Simulation summary

DFT (PBEsol) run on Al (aluminum) (No. 225), Sn randomly substituted for Al, 12.0 defects per 100 lattice sites finished: minimum interatomic distance r_min for Sn-Sn pairs = 3.00 Å, minimum Sn–Al nearest-neighbor distance = 2.85 Å, minimum interatomic distance r_min for Al-Al pairs = 2.71 Å